Simulation summary

Task: estimate the DFT-LDA result for Ca-substituted polar orthorhombic ZrO2 with Ca on 3.12% of cation sites and 1.56% of the O sites vacant to compensate it ((111) film at +3% biaxial strain, one quasi-random Zr31CaO63 cell, single domain, axis 1 the long one and 3 along the polarization as counted from fluorite) (remark: not checked against measurements).
Answer: stiffness coefficient C11 290 GPa, stiffness coefficient C22 370 GPa, stiffness coefficient C33 374 GPa, stiffness coefficient C23 120 GPa, stiffness coefficient C13 90 GPa and stiffness coefficient C12 112 GPa

Q: What does transition-state theory on optB88-vdW//r2SCAN+rVV10 give for tetrakis(dimethylamido)molybdenum adsorbed on a full inhibitor layer of bis(dimethylamino)dimethylsilane (bound by SiMe2(NMe2)2 → SiC4H12N* + C2H6N*; 1.3 per nm²) on clean W(110) (1.48 nm² cell, gas at 10 Pa) (remark: not checked against measurements; with estimated vibrations)?
A: The log10 θ_eq of the intact molecule at 250 °C, neglecting reactions is -7.5.

Q: What does r2SCAN meta-GGA give for an In atom (with a share of the trapped electrons; neighbours O at 2.17, 2.21, 2.25 and 2.27 Å; nearest metal Ga at 2.74 Å; 1.7 Å from the defect) at an O vacancy (charge 0; the missing O was bonded to 1 In, 1 Ga and 2 Zn; nearest metals In at 1.7 Å, Ga at 1.7 Å, Zn at 2.4 Å, Zn at 2.8 Å and In at 3.6 Å) in amorphous InGaZnO4 (remark: such values missed their lab check, which had only other elements; a learned potential made the glass)?
A: The indium-115 quadrupolar coupling C_Q is 146 MHz and the quadrupolar asymmetry is 0.59.

Task: estimate the r2SCAN meta-GGA result for a Zn atom (bonded to 5 O at 1.97 to 2.39 Å) in a-In–Ga–Zn–O with cation ratio In:Ga:Zn = 1:1:4 (defect-free, quenched sample 4) (remark: such values missed their lab check; a learned potential made the glass).
Answer: zinc-67 quadrupolar coupling C_Q 27.9 MHz and quadrupolar asymmetry 0.65

Q: What does r2SCAN+rVV10 give for benzotriazole adsorbed on hydroxylated monoclinic HfO2(-111), with 2.3 terminal OH and 2.3 bridging OH per nm² (coverage 0.76 per nm², intact) (remark: not checked against measurements)?
A: The ΔE_ads (negative means binding) is -1.73 eV.

Task: estimate the r2SCAN+rVV10 result for HNEtMe adsorbed on α-cristobalite SiO2(101) with 2.4 OSiMe3 and 2.4 OH per nm² (coverage 0.61 per nm², intact) (remark: not checked against measurements; distant slab atoms move, so it may depend on the cell's size; one of several forms of this termination).
Answer: ΔE_ads (negative means binding) -0.72 eV

Q: What does scalar-relativistic r2SCAN give for a pair of neutral Rb and Rh atoms in vacuum (lowest electronic state found, spin-unrestricted)?
A: The number of spin-up minus spin-down electrons with the atoms 0.9 Å apart is 0.00, the number of spin-up minus spin-down electrons with the atoms 1 Å apart is 0.00, the number of spin-up minus spin-down electrons with the atoms 1.1 Å apart is 0.00, the number of spin-up minus spin-down electrons with the atoms 1.2 Å apart is 0.00, the number of spin-up minus spin-down electrons with the atoms 1.3 Å apart is 0.00 and the number of spin-up minus spin-down electrons with the atoms 1.4 Å apart is 0.00.

Task: estimate the HSE06 on r2SCAN geometries result for an In atom (neighbours O at 2.07, 2.09 and 2.12 Å; nearest metal In at 3.22 Å; 1.4 Å from the defect) with the most spin in its sphere at an O vacancy (charge +1; the missing O was bonded to 1 In and 2 Zn; nearest metals In at 1.4 Å, Zn at 2.5 Å, Zn at 2.8 Å, In at 3.0 Å and Zn at 3.2 Å) in a-In–Ga–Zn–O with cation ratio In:Ga:Zn = 2:1:3 (remark: a learned potential made the glass; this form is never the stable one in HSE06).
Answer: s-like net spin within the atom's PAW radius 0.149 electrons, p-projected spin density integrated over the atomic PAW sphere 0.086 electrons and d-orbital spin population in the atom's PAW sphere 0.007 electrons